First-principles data

Compound & Symmetry & System & Functional & Remark & Result \\
\hline
trigonal Zn$_5$MgS$_3$Se$_3$ & P3m1 & - & PBEsol & - & mean electron effective mass 0.14 m_e \\
CuPt-ordered InAlP2 & R3m & -2.4% biaxial strain in the (0001) plane & PBEsol & - & strain normal to the (0001) plane 1.458 % \\
monoclinic InVO4 & C2/m & - & PBEsol & - & formation energy -2.10 eV/atom \\
monoclinic AlGa$_2$LuO$_6$ & Cm & ε$_{biax}$ = +3% in the (001) plane & PET-OMAD-S (machine-learned potential) & - & energy relative to the unstrained cell 16.94 meV/atom; mean in-plane stress, positive in tension 7.336 GPa \\
rhombohedral Cd$_2$SbI & R$\bar{3}$m & keeping the Cd$_2$AsI lattice & PBE & - & density of states within about 0.2 eV of the Fermi level 0.293 states/eV per atom; mean Fermi velocity 7.749 10⁵ m/s \\
monoclinic Ti$_3$HfO$_8$ & C2/m & +1.2% [001]/[010] shear strain & CHGNet 0.3.0+D3(BJ) (machine-learned potential) & - & energy relative to the unstrained cell 0.446 meV/atom; shear stress 1.076 GPa \\
tetragonal SnHfPb$_2$O$_6$ & I4mm & keeping the Pb$_2$HfTiO$_6$ lattice & PBEsol & without LO-TO splitting & highest zone-center phonon frequency 875 cm-1 \\
BiSbSe$_3$ & - & 2D slab, biaxial strain ε$_∥$ = +1% & r2SCAN & - & energy relative to the unstrained cell 1.577 meV/atom; mean in-plane stress, positive in tension 0.889 N/m \\
rhombohedral Sn$_2$AlInO$_6$ & R3 & (0001) in-plane biaxial strain of +1%, no out-of-plane cell relaxation & LDA & - & mean electron effective mass 1.46 m_e \\
monoclinic NiPt$_2$PdSi$_4$ & Pm & external pressure of 4 GPa & LAK & - & density of states within about 0.2 eV of the Fermi level 0.249 states/eV per atom \\
cubic SnMn$_2$Re & Fm$\bar{3}$m & - & PBE & doubtful & density 12.37 g/cm³; mean distance to the nearest neighbour 2.625 Å; lattice constant a 6.062 Å; mean distance from the Re site to its 8 nearest neighbours 2.625 Å \\
Ga2PCl & R-3m & - & PBE & - & density of states within about 0.2 eV of the Fermi level 0.337 states/eV per atom; mean Fermi velocity 6.759 10⁵ m/s \\